First-principles data

r²SCAN run on V2ZrTe6, Bi_Te (next to 2 V and 1 Zr) in a sheet, 1 out of 18 finished: unit-cell edge length a = 3.861 angstrom, lattice constant b = 19.10 angstrom, distance between the outermost atomic planes = 3.861 angstrom, average distance from the impurity site to the 3 nearest atoms = 3.063 angstrom, relative change in area per atom = -0.730 %
HSE06 run on Sc2MnNi2 [C2/m], neutral Mn-on-Sc antisite, 30-atom cell finished: D(E) averaged from about 0.4 eV below to about 0.4 eV above E_F = 0.468 states/eV per atom, spin polarization P close to the Fermi level = 0.07 %, net magnetic moment of the simulation cell (spin only) = 4.252 μB, largest on-site spin moment = 4.432 μB
HISS+SOC run on (001) Rh2B surface [Pnnm], 6.3 Å thin film (remark: doubtful: it includes the strain energy of another functional's geometry) finished: surface energy σ = 2.71 J m-2
r²SCAN run on ZnMoO4 [P2/c], As substituting for O (2-fold site), 1 in 16 finished: substitution energy E_sub = 5.72 eV
r²SCAN run on BiLi3O4 [Fmmm] finished: E_onset (α = 10 μm⁻¹) = 2.429 eV, R at 589 nm = 19.36 %, refractive index at a wavelength of 589 nm = 2.521, extinction coefficient at 589 nm = 0.327, refractive index at a wavelength of 193 nm = 1.904, extinction coefficient at 193 nm = 0.849
HISS run on NbW4AlN6 [P3m1], neutral Al-on-W antisite (site 3 of 4), 48-atom cell finished: D(E) averaged from about 0.4 eV below to about 0.4 eV above E_F = 0.395 states/eV per atom
PBEsol run on Mo2CoB2 [Immm], (100) surface, 9.4 Å film finished: work function Φ = 4.55 eV
TM run on Mg6La2Ge3 [P-62m], (10-10) surface, 7.1 Å film finished: work function Φ = 3.67 eV
r2SCAN+D3(BJ) run on Sn2TiS6 [P-31m], Sb_Sn, 16.7% Sb-doped finished: D(E) averaged from about 0.4 eV below to about 0.4 eV above E_F = 0.165 states/eV per atom
HSE06 run on MoZr2N3 [C2/m] finished: D(E) averaged from about 0.4 eV below to about 0.4 eV above E_F = 0.235 states/eV per atom
PBEsol run on (110) chalcopyrite GaAgS2 surface [I-42d], 16.0 Å thin film finished: E_vac − E_CBM = 4.45 eV
HSE06 run on (11-20) Sn3TiSr surface [P6_3/mmc], 6.9 Å thin film (remark: doubtful: it includes the strain energy of another functional's geometry) finished: surface energy σ = 1.02 J m-2